Formula	Space group	Theory	Formation energy from the elements [eV/atom]
BaLa2ZnO5	I4/mcm	HSE06	-2.89
YRuB2	Pnma	r2SCAN	-0.65
NbIrSi	Pnma	r2SCAN	-0.93
ScSbS3	P21/m	r2SCAN	-1.20